Simulation summary

When an ordered alloy formed by replacing 1 out of every 8 As atoms with N in GaAs (space group F4̄3m) (cell formula Ga₈As₇N, SG F4̄3m, charge 0, tensile axis [111], other σ_ij = 0) is calculated with r²SCAN, the length of the most stretched Ga–N bond at 0% tensile strain is 2.120 Å, the length of the most stretched Ga–N bond at 1% tensile strain is 2.139 Å, the length of the most stretched Ga–N bond at 2.5% tensile strain is 2.168 Å, the length of the most stretched Ga–N bond at 3.8% tensile strain is 2.204 Å, the length of the most stretched Ga–N bond at 4.4% tensile strain is 2.227 Å and the length of the most stretched Ga–N bond at 5% tensile strain is 2.237 Å.